Relaxed structures from a DFT study of Ca on Ga's site at the threading edge (a-type) dislocation in GaN (P63mc)

They can include metastable forms and reference structures, such as a clean host or a free molecule. Learned potentials proposed many of the starting structures, and made any amorphous part.

The defect in the dipole's cell (CaGa339N340, charge -1), relaxed in r2SCAN:
680
Lattice="27.1054 0 -0.0001 1.511 27.6512 -0.0001 0 0 10.3674" pbc="T T T"
Ga 16.191 1.615 -0.001
Ga 19.52 1.556 -0.001
Ga 22.857 1.605 -0.001
Ga 12.824 1.772 0
Ga 26.242 1.758 0
Ga 2.552 1.935 0
Ga 9.429 1.947 0
Ga 4.121 4.733 0.001
Ga 7.867 4.751 0.002
Ga 19.522 7.016 0
Ga 22.718 7.037 -0.001
Ga 16.335 7.077 -0.001
Ga 17.974 9.809 0.003
Ga 21.074 9.775 0.003
Ga 14.911 9.945 0.002
Ga 24.165 9.851 0.003
Ga 27.194 10.044 0.002
Ga 11.896 10.128 0.001
Ga 19.519 12.546 0.004
Ga 22.579 12.567 0.004
Ga 16.497 12.695 0.003
Ga 25.587 12.765 0.002
Ga 13.502 12.896 0.001
Ga 1.443 13.055 0
Ga 10.529 13.118 -0.001
Ga 21.038 15.259 0.002
Ga 18.054 15.424 0.002
Ga 24.018 15.467 0.002
Ga 15.082 15.666 0.002
Ga 26.979 15.767 0.001
Ga 12.082 15.862 0.001
Ga 2.894 15.971 0.001
Ga 5.963 16.048 0.005
Ga 9.053 16.007 0.006
Ga 19.649 18.095 0
Ga 22.416 18.112 -0.001
Ga 16.738 18.418 0.006
Ga 25.324 18.478 0.006
Ga 13.707 18.606 0.003
Ga 1.266 18.684 0.002
Ga 10.628 18.745 0.004
Ga 4.375 18.795 0.003
Ga 18.855 21.113 0.002
Ga 23.204 21.135 0
Ga 12.353 21.445 0.004
Ga 2.639 21.487 0.002
Ga 21.031 23.7 0.004
Ga 17.53 23.898 0.004
Ga 24.541 23.916 0.004
Ga 14.148 24.078 -0.001
Ga 27.942 24.102 -0.001
Ga 10.814 24.237 0.004
Ga 4.189 24.254 0.004
Ga 7.505 24.285 0
Ga 19.347 26.494 -0.001
Ga 22.717 26.496 -0.001
Ga 15.944 26.663 0.001
Ga 26.135 26.667 0.001
Ga 2.435 26.849 0
Ga 12.56 26.845 0
N 17.978 9.817 1.948
N 21.077 9.78 1.947
N 24.168 9.858 1.946
N 14.908 9.954 1.949
N 11.881 10.136 1.946
N 27.208 10.051 1.944
N 3.031 10.364 1.925
N 8.943 10.408 1.925
N 5.986 10.64 1.902
N 19.527 12.561 1.939
N 22.572 12.582 1.939
N 16.506 12.704 1.944
N 25.578 12.773 1.941
N 13.514 12.912 1.946
N 1.43 13.062 1.939
N 10.542 13.111 1.938
N 4.426 13.267 1.929
N 7.526 13.295 1.929
N 21.037 15.293 1.922
N 18.051 15.428 1.935
N 24.019 15.47 1.933
N 15.092 15.682 1.945
N 26.966 15.779 1.941
N 12.099 15.872 1.943
N 2.876 15.982 1.939
N 5.94 16.007 1.94
N 9.086 15.971 1.941
N 19.575 18.108 1.912
N 22.487 18.125 1.911
N 16.7 18.441 1.943
N 25.358 18.497 1.941
N 7.514 18.563 1.857
N 13.698 18.618 1.945
N 1.274 18.692 1.943
N 4.377 18.801 1.949
N 10.632 18.755 1.95
N 18.601 21.158 1.931
N 23.454 21.178 1.929
N 15.522 21.303 1.949
N 26.549 21.345 1.947
N 5.635 21.693 1.853
N 9.373 21.673 1.855
N 19.521 1.537 1.964
N 16.198 1.593 1.965
N 22.852 1.581 1.965
N 26.238 1.738 1.964
N 12.829 1.757 1.964
N 2.554 1.915 1.968
N 9.427 1.93 1.968
N 5.995 2.094 1.974
N 17.883 4.282 1.96
N 21.162 4.269 1.96
N 24.466 4.341 1.961
N 14.592 4.376 1.962
N 0.726 4.496 1.964
N 11.246 4.536 1.965
N 4.165 4.707 1.973
N 7.82 4.726 1.974
N 19.524 7.012 1.955
N 22.731 7.033 1.955
N 16.325 7.077 1.956
N 25.952 7.144 1.956
N 13.123 7.21 1.957
N 2.09 7.356 1.953
N 9.894 7.408 1.955
N 5.212 7.789 1.952
N 6.78 7.8 1.954
N 2.601 21.49 1.951
N 12.392 21.452 1.952
N 21.031 23.643 1.981
N 17.524 23.89 1.969
N 24.546 23.905 1.968
N 14.158 24.074 1.959
N 27.933 24.093 1.959
N 4.146 24.288 1.96
N 7.507 24.268 1.963
N 10.858 24.273 1.96
N 19.354 26.467 1.97
N 22.71 26.467 1.97
N 15.951 26.645 1.965
N 26.129 26.645 1.965
N 2.418 26.84 1.962
N 12.577 26.84 1.963
N 5.827 26.979 1.966
N 9.183 26.979 1.966
Ga 19.917 19.933 2.498
Ga 22.141 19.949 2.496
Ca 7.499 20.678 2.514
Ga 17.852 0.676 2.591
Ga 21.19 0.675 2.591
Ga 14.477 0.832 2.593
Ga 24.579 0.829 2.593
Ga 0.876 1.015 2.595
Ga 11.096 1.018 2.594
Ga 4.308 1.174 2.591
Ga 7.68 1.176 2.591
Ga 16.22 3.441 2.592
Ga 19.52 3.383 2.592
Ga 22.828 3.426 2.592
Ga 12.887 3.594 2.593
Ga 26.179 3.571 2.593
Ga 2.481 3.752 2.597
Ga 9.5 3.77 2.597
Ga 5.995 3.967 2.598
Ga 17.909 6.125 2.594
Ga 21.134 6.109 2.594
Ga 14.689 6.218 2.593
Ga 24.371 6.179 2.593
Ga 0.526 6.331 2.592
Ga 11.451 6.376 2.592
Ga 3.817 6.528 2.593
Ga 8.176 6.55 2.595
Ga 19.519 8.85 2.596
Ga 16.403 8.918 2.597
Ga 22.648 8.87 2.597
Ga 25.755 8.98 2.597
Ga 13.326 9.054 2.597
Ga 1.697 9.181 2.598
Ga 10.292 9.242 2.598
Ga 4.609 9.547 2.591
Ga 7.377 9.564 2.591
Ga 17.98 11.649 2.597
Ga 21.057 11.609 2.596
Ga 24.13 11.69 2.596
Ga 14.948 11.798 2.596
Ga 27.148 11.894 2.594
Ga 11.953 11.987 2.594
Ga 2.999 12.185 2.593
Ga 8.974 12.232 2.591
Ga 5.985 12.398 2.591
Ga 19.513 14.378 2.594
Ga 22.574 14.398 2.593
Ga 16.502 14.538 2.594
Ga 25.58 14.605 2.593
Ga 13.531 14.764 2.593
Ga 1.432 14.896 2.592
Ga 10.548 14.942 2.594
Ga 4.427 15.07 2.596
Ga 7.507 15.108 2.585
Ga 21.037 17.09 2.578
Ga 18.06 17.247 2.59
Ga 24.013 17.287 2.589
Ga 15.135 17.53 2.594
Ga 26.934 17.616 2.593
Ga 12.12 17.717 2.589
Ga 2.86 17.812 2.589
Ga 5.949 17.841 2.58
Ga 9.061 17.806 2.581
Ga 16.999 20.263 2.59
Ga 25.066 20.312 2.589
Ga 13.895 20.45 2.589
Ga 28.186 20.515 2.589
Ga 10.748 20.609 2.576
Ga 4.249 20.651 2.576
Ga 19.164 22.916 2.593
Ga 22.901 22.934 2.592
Ga 15.772 23.123 2.584
Ga 26.307 23.16 2.584
Ga 2.546 23.32 2.58
Ga 12.448 23.286 2.58
Ga 5.807 23.418 2.576
Ga 9.199 23.402 2.576
Ga 21.031 25.547 2.588
Ga 17.604 25.723 2.591
Ga 24.467 25.735 2.591
Ga 14.214 25.903 2.59
Ga 27.876 25.92 2.59
Ga 4.146 26.097 2.593
Ga 7.506 26.108 2.586
Ga 10.857 26.085 2.593
N 17.913 6.129 4.547
N 21.127 6.115 4.547
N 14.713 6.218 4.546
N 24.346 6.184 4.545
N 0.445 6.323 4.542
N 11.536 6.364 4.543
N 3.559 6.488 4.522
N 8.439 6.508 4.524
N 19.516 8.844 4.541
N 16.405 8.906 4.54
N 22.642 8.863 4.54
N 13.344 9.039 4.539
N 25.739 8.968 4.537
N 1.659 9.163 4.533
N 10.334 9.219 4.535
N 4.537 9.532 4.503
N 7.453 9.549 4.504
N 17.97 11.631 4.535
N 21.056 11.595 4.535
N 24.138 11.672 4.534
N 14.942 11.78 4.537
N 27.154 11.878 4.534
N 11.947 11.97 4.538
N 2.999 12.184 4.525
N 8.98 12.227 4.525
N 5.988 12.363 4.512
N 19.501 14.348 4.525
N 22.587 14.369 4.524
N 16.497 14.525 4.533
N 25.587 14.594 4.531
N 13.523 14.742 4.538
N 1.439 14.884 4.532
N 10.532 14.945 4.536
N 4.445 15.07 4.53
N 7.501 15.093 4.523
N 21.039 17.014 4.495
N 18.087 17.243 4.519
N 23.989 17.286 4.518
N 15.155 17.515 4.539
N 26.915 17.607 4.536
N 12.129 17.703 4.536
N 2.849 17.8 4.533
N 9.052 17.837 4.538
N 5.948 17.875 4.536
N 20.246 19.857 4.546
N 21.814 19.868 4.545
N 17.144 20.25 4.547
N 24.924 20.303 4.545
N 13.923 20.448 4.55
N 28.16 20.517 4.548
N 4.28 20.638 4.544
N 10.716 20.593 4.545
N 2.542 23.335 4.547
N 12.451 23.297 4.548
N 5.85 23.408 4.549
N 9.155 23.393 4.549
N 17.848 0.7 4.559
N 21.194 0.701 4.559
N 14.476 0.855 4.557
N 24.579 0.856 4.556
N 0.879 1.038 4.559
N 11.092 1.036 4.559
N 4.311 1.211 4.563
N 7.677 1.21 4.563
N 19.519 3.399 4.553
N 22.826 3.445 4.553
N 16.22 3.457 4.554
N 12.893 3.607 4.554
N 26.172 3.589 4.554
N 2.467 3.768 4.561
N 9.515 3.782 4.562
N 5.995 4.029 4.575
N 19.212 22.94 4.565
N 22.855 22.96 4.564
N 15.792 23.131 4.556
N 26.287 23.172 4.554
N 21.032 25.581 4.565
N 17.609 25.743 4.559
N 24.462 25.759 4.558
N 14.215 25.924 4.556
N 27.874 25.945 4.556
N 4.161 26.106 4.559
N 7.505 26.142 4.551
N 10.842 26.092 4.559
N 7.502 20.658 4.762
Ga 4.884 7.71 5.087
Ga 7.11 7.726 5.09
Ga 16.191 1.614 5.183
Ga 19.52 1.556 5.183
Ga 22.857 1.605 5.183
Ga 12.824 1.772 5.185
Ga 26.242 1.757 5.185
Ga 2.553 1.934 5.184
Ga 9.428 1.946 5.184
Ga 5.995 2.121 5.181
Ga 17.883 4.295 5.183
Ga 21.161 4.282 5.183
Ga 14.595 4.387 5.181
Ga 24.462 4.356 5.182
Ga 0.708 4.508 5.179
Ga 11.264 4.544 5.179
Ga 4.121 4.733 5.185
Ga 7.867 4.751 5.186
Ga 19.522 7.016 5.184
Ga 22.718 7.037 5.183
Ga 16.335 7.077 5.183
Ga 25.909 7.146 5.181
Ga 13.168 7.209 5.181
Ga 1.944 7.349 5.181
Ga 10.043 7.399 5.181
Ga 17.974 9.809 5.187
Ga 21.074 9.775 5.187
Ga 14.911 9.945 5.186
Ga 24.165 9.851 5.187
Ga 27.194 10.044 5.186
Ga 11.896 10.129 5.186
Ga 3.011 10.371 5.181
Ga 8.968 10.412 5.18
Ga 5.989 10.57 5.168
Ga 19.519 12.546 5.188
Ga 22.579 12.567 5.188
Ga 16.497 12.695 5.187
Ga 25.588 12.765 5.186
Ga 13.502 12.897 5.185
Ga 1.443 13.056 5.183
Ga 10.528 13.119 5.185
Ga 4.45 13.259 5.184
Ga 7.514 13.284 5.181
Ga 21.039 15.259 5.186
Ga 18.054 15.424 5.186
Ga 24.018 15.467 5.186
Ga 15.081 15.666 5.186
Ga 26.979 15.767 5.185
Ga 12.082 15.864 5.185
Ga 2.894 15.973 5.185
Ga 9.049 16.01 5.179
Ga 5.968 16.051 5.178
Ga 19.649 18.095 5.183
Ga 22.416 18.112 5.183
Ga 16.737 18.418 5.19
Ga 25.325 18.478 5.189
Ga 13.704 18.605 5.187
Ga 1.268 18.683 5.186
Ga 10.623 18.749 5.172
Ga 4.379 18.797 5.171
Ga 7.507 18.816 5.216
Ga 18.855 21.113 5.187
Ga 23.205 21.135 5.185
Ga 15.584 21.288 5.184
Ga 26.491 21.334 5.183
Ga 12.348 21.448 5.177
Ga 2.645 21.489 5.177
Ga 9.12 21.542 5.219
Ga 5.889 21.558 5.218
Ga 21.031 23.7 5.189
Ga 17.53 23.898 5.188
Ga 24.541 23.916 5.188
Ga 14.148 24.078 5.182
Ga 27.943 24.102 5.182
Ga 4.19 24.248 5.176
Ga 10.815 24.231 5.177
Ga 7.506 24.28 5.167
Ga 19.347 26.494 5.183
Ga 22.717 26.496 5.183
Ga 15.944 26.663 5.185
Ga 26.135 26.667 5.185
Ga 2.435 26.847 5.185
Ga 12.559 26.843 5.185
Ga 5.834 26.993 5.182
Ga 9.176 26.992 5.182
N 19.521 1.536 7.148
N 16.196 1.592 7.149
N 22.853 1.579 7.149
N 26.243 1.731 7.148
N 12.824 1.751 7.149
N 17.883 4.282 7.144
N 21.163 4.268 7.144
N 24.468 4.338 7.145
N 14.59 4.374 7.146
N 0.727 4.495 7.148
N 11.245 4.535 7.149
N 19.524 7.012 7.139
N 22.732 7.033 7.139
N 16.324 7.076 7.14
N 25.953 7.144 7.139
N 13.122 7.212 7.141
N 2.09 7.357 7.137
N 9.894 7.41 7.138
N 5.212 7.791 7.137
N 6.781 7.802 7.138
N 17.978 9.817 7.132
N 21.077 9.78 7.131
N 24.169 9.859 7.13
N 14.907 9.955 7.133
N 11.879 10.141 7.13
N 27.209 10.052 7.128
N 3.033 10.37 7.109
N 8.943 10.412 7.109
N 5.987 10.644 7.085
N 19.527 12.561 7.123
N 22.572 12.582 7.122
N 16.505 12.705 7.128
N 25.58 12.774 7.125
N 13.511 12.914 7.13
N 1.433 13.064 7.122
N 10.535 13.127 7.123
N 4.434 13.284 7.114
N 7.526 13.307 7.113
N 21.037 15.294 7.106
N 18.049 15.429 7.119
N 24.021 15.471 7.117
N 15.087 15.684 7.13
N 26.97 15.781 7.126
N 12.092 15.877 7.127
N 2.882 15.986 7.123
N 9.061 16.017 7.118
N 5.966 16.054 7.117
N 19.574 18.109 7.096
N 22.487 18.126 7.095
N 16.697 18.442 7.127
N 25.361 18.498 7.124
N 13.691 18.621 7.129
N 1.28 18.694 7.127
N 4.376 18.797 7.115
N 10.631 18.753 7.116
N 18.594 21.157 7.115
N 23.461 21.178 7.113
N 15.503 21.303 7.134
N 26.568 21.344 7.132
N 2.66 21.488 7.128
N 12.334 21.452 7.129
N 14.146 24.067 7.144
N 27.946 24.086 7.143
N 4.183 24.235 7.136
N 10.822 24.222 7.137
N 7.507 24.276 7.129
N 15.947 26.642 7.149
N 26.133 26.641 7.149
N 2.432 26.822 7.148
N 12.564 26.822 7.148
N 5.828 26.972 7.149
N 9.182 26.972 7.149
N 2.556 1.912 7.151
N 9.425 1.927 7.152
N 5.995 2.09 7.158
N 4.166 4.706 7.157
N 7.819 4.725 7.158
N 7.511 18.798 7.17
N 9.137 21.549 7.18
N 5.875 21.563 7.179
N 21.031 23.642 7.165
N 17.52 23.889 7.152
N 24.55 23.903 7.152
N 19.353 26.465 7.154
N 22.711 26.465 7.154
Ga 19.917 19.936 7.681
Ga 22.141 19.951 7.678
Ga 17.851 0.675 7.775
Ga 21.191 0.674 7.775
Ga 14.475 0.829 7.777
Ga 24.582 0.826 7.777
Ga 0.883 1.003 7.778
Ga 11.089 1.007 7.778
Ga 4.307 1.17 7.775
Ga 7.681 1.171 7.775
Ga 16.219 3.44 7.776
Ga 19.52 3.383 7.776
Ga 22.828 3.424 7.776
Ga 12.884 3.59 7.777
Ga 26.182 3.567 7.777
Ga 2.481 3.75 7.781
Ga 9.5 3.768 7.781
Ga 5.995 3.965 7.782
Ga 17.909 6.124 7.778
Ga 21.134 6.109 7.777
Ga 14.687 6.218 7.777
Ga 24.372 6.178 7.777
Ga 0.527 6.331 7.776
Ga 11.45 6.376 7.776
Ga 3.817 6.528 7.777
Ga 8.176 6.55 7.779
Ga 19.519 8.85 7.78
Ga 16.402 8.918 7.781
Ga 22.649 8.87 7.78
Ga 25.756 8.98 7.781
Ga 13.325 9.056 7.781
Ga 1.699 9.184 7.782
Ga 10.292 9.244 7.781
Ga 4.61 9.549 7.775
Ga 7.378 9.566 7.774
Ga 17.979 11.65 7.78
Ga 21.057 11.609 7.78
Ga 24.131 11.691 7.78
Ga 14.945 11.8 7.78
Ga 27.151 11.895 7.778
Ga 11.948 11.995 7.777
Ga 3.005 12.193 7.776
Ga 8.973 12.238 7.776
Ga 5.988 12.403 7.775
Ga 19.512 14.378 7.777
Ga 22.574 14.399 7.777
Ga 16.5 14.54 7.778
Ga 25.582 14.606 7.776
Ga 13.525 14.766 7.777
Ga 1.437 14.898 7.776
Ga 10.531 14.964 7.774
Ga 4.445 15.093 7.776
Ga 7.507 15.118 7.776
Ga 21.037 17.091 7.762
Ga 18.058 17.249 7.773
Ga 24.014 17.289 7.773
Ga 15.132 17.533 7.778
Ga 26.937 17.619 7.777
Ga 12.115 17.719 7.775
Ga 2.862 17.814 7.775
Ga 9.064 17.844 7.772
Ga 5.942 17.879 7.772
Ga 16.988 20.264 7.773
Ga 25.077 20.313 7.772
Ga 13.866 20.455 7.769
Ga 28.215 20.519 7.769
Ga 4.289 20.623 7.767
Ga 10.71 20.582 7.768
Ga 7.504 20.651 7.78
Ga 19.162 22.915 7.777
Ga 22.903 22.933 7.776
Ga 15.766 23.122 7.769
Ga 26.313 23.158 7.769
Ga 2.558 23.312 7.77
Ga 12.437 23.279 7.77
Ga 5.858 23.4 7.768
Ga 9.15 23.387 7.769
Ga 21.031 25.546 7.772
Ga 17.602 25.721 7.775
Ga 24.469 25.733 7.775
Ga 14.21 25.898 7.774
Ga 27.88 25.913 7.774
Ga 4.161 26.067 7.773
Ga 7.506 26.108 7.772
Ga 10.843 26.056 7.773
N 17.848 0.7 9.742
N 21.194 0.701 9.742
N 14.476 0.854 9.74
N 24.579 0.856 9.74
N 0.879 1.039 9.741
N 11.092 1.037 9.741
N 4.31 1.212 9.746
N 7.678 1.212 9.746
N 19.519 3.399 9.737
N 22.826 3.445 9.737
N 16.22 3.457 9.737
N 12.893 3.607 9.738
N 26.172 3.589 9.737
N 2.466 3.768 9.745
N 9.515 3.782 9.746
N 17.913 6.129 9.73
N 21.127 6.115 9.73
N 14.713 6.218 9.729
N 24.346 6.184 9.729
N 0.445 6.323 9.725
N 11.536 6.364 9.726
N 3.559 6.488 9.706
N 8.439 6.508 9.707
N 19.516 8.843 9.724
N 16.405 8.906 9.724
N 22.642 8.863 9.723
N 13.344 9.039 9.722
N 25.739 8.968 9.721
N 1.659 9.162 9.716
N 10.334 9.219 9.718
N 4.537 9.532 9.687
N 7.453 9.549 9.687
N 17.97 11.631 9.719
N 21.056 11.595 9.718
N 24.138 11.672 9.717
N 14.942 11.78 9.721
N 27.154 11.877 9.718
N 11.947 11.97 9.72
N 2.999 12.183 9.707
N 8.98 12.227 9.708
N 5.988 12.363 9.696
N 19.501 14.348 9.708
N 22.587 14.369 9.708
N 16.497 14.525 9.716
N 25.587 14.594 9.714
N 13.524 14.741 9.721
N 1.439 14.882 9.715
N 10.531 14.944 9.714
N 4.446 15.069 9.708
N 7.5 15.097 9.712
N 21.039 17.014 9.678
N 18.087 17.243 9.702
N 23.988 17.286 9.701
N 15.157 17.515 9.722
N 26.914 17.607 9.719
N 12.132 17.701 9.722
N 2.846 17.799 9.72
N 9.077 17.825 9.702
N 5.923 17.864 9.702
N 20.247 19.857 9.729
N 21.814 19.868 9.728
N 17.145 20.25 9.729
N 24.923 20.303 9.728
N 13.925 20.449 9.728
N 28.158 20.518 9.726
N 4.255 20.618 9.707
N 10.741 20.573 9.709
N 19.212 22.941 9.748
N 22.855 22.96 9.747
N 15.792 23.132 9.739
N 26.287 23.173 9.737
N 2.545 23.333 9.735
N 12.448 23.296 9.736
N 5.853 23.439 9.714
N 9.152 23.423 9.715
N 21.032 25.581 9.749
N 17.609 25.743 9.743
N 24.462 25.759 9.742
N 14.215 25.924 9.739
N 27.874 25.945 9.739
N 4.159 26.107 9.736
N 7.505 26.145 9.738
N 10.843 26.093 9.737
N 5.995 4.03 9.758
N 7.501 20.658 9.772
Ga 4.885 7.71 10.269
Ga 7.11 7.725 10.272
Ga 7.508 18.767 10.347
Ga 5.838 21.585 10.34
Ga 9.169 21.566 10.342
Ga 5.995 2.121 10.364
Ga 17.883 4.295 10.366
Ga 21.161 4.282 10.366
Ga 14.595 4.387 10.365
Ga 24.462 4.356 10.365
Ga 0.708 4.508 10.362
Ga 11.265 4.545 10.362
Ga 25.909 7.146 10.364
Ga 13.168 7.209 10.364
Ga 1.944 7.349 10.364
Ga 10.043 7.399 10.365
Ga 3.011 10.37 10.364
Ga 8.968 10.412 10.364
Ga 5.99 10.57 10.352
Ga 4.449 13.259 10.366
Ga 7.514 13.284 10.366
Ga 15.586 21.287 10.366
Ga 26.489 21.334 10.365
Ga 5.832 26.995 10.365
Ga 9.177 26.993 10.365
